{"compound": "PtNiAs", "space_group": "P4/nmm", "system": "on the lattice of RhNiAs", "method": "DFT-PBEsol", "calculated energy band gap [eV]": 0.00}
{"compound": "Ge₂Sn", "space_group": "P3m1", "method": "WC", "calculated energy band gap [eV]": 0.00}
{"compound": "rock-salt CaS", "space_group": "Fm-3m", "system": "-1.2% biaxial strain in the (111) plane", "method": "GW (G0W0 from PBE)", "calculated energy band gap [eV]": 4.09, "experimental value": "unstrained CaS (Fm-3m): band gap = 4.4 eV"}
{"compound": "ordered Sn₀.₅Ge₀.₅Se", "space_group": "R-3m", "system": "under biaxial strain of +0.5% in the (0001) plane", "method": "PBEsol+SOC", "remark": "doubtful: the gap is so narrow that the bands may be crossed or inverted", "calculated energy band gap [eV]": 0.11}
{"compound": "Ni₂CoFe₃", "space_group": "Pmmm", "method": "DFT-PBE", "calculated energy band gap [eV]": 0.00}
{"compound": "PbTlI₃", "space_group": "Pm-3m", "system": "in the CsPbI₃ lattice", "method": "DFT-r2SCAN", "calculated energy band gap [eV]": 1.69, "experimental value": "unstrained PbTlI3 (Cmcm): band gap = 2.3 eV (indirect)"}
{"compound": "VSiC2", "space_group": "P3m1", "method": "SCAN", "calculated energy band gap [eV]": 0.00}
{"compound": "BiSbS₃", "system": "ultrathin sheet", "method": "HSE06@PBE", "calculated energy band gap [eV]": 1.41}
{"compound": "CaCl₂", "space_group": "Fm-3m", "system": "under biaxial strain of +1% in the (001) plane", "method": "GW (G0W0 from PBE)", "calculated energy band gap [eV]": 7.74, "experimental value": "unstrained CaCl2 (Pnnm): band gap = 10.5 eV (single crystal, XPS and quantum yield)"}
{"compound": "Cu₃PS₄", "space_group": "Pm", "method": "DFT-PBE", "calculated energy band gap [eV]": 0.00}
{"compound": "V₃B₄", "space_group": "Immm", "system": "under biaxial strain of +1.6% in the (001) plane", "method": "DFT-PBEsol", "calculated energy band gap [eV]": 0.00}
{"compound": "rock-salt CsF", "space_group": "Fm-3m", "method": "DFT (LDA)", "calculated energy band gap [eV]": 5.35, "experimental value": "band gap = 10.0 eV"}
{"compound": "ordered GaSe₀.₅S₀.₅", "space_group": "Cm", "method": "PBEsol+D3(BJ)", "calculated energy band gap [eV]": 1.11}
{"compound": "Mg3SiO5", "space_group": "R3m", "method": "LAK", "calculated energy band gap [eV]": 3.07}
{"compound": "Ba2TiSnO6", "space_group": "Fm-3m", "method": "DFT-PBE", "calculated energy band gap [eV]": 2.92}
{"compound": "TaPb₂LaO₆", "space_group": "C2/m", "method": "HSE06@PBE", "calculated energy band gap [eV]": 2.89}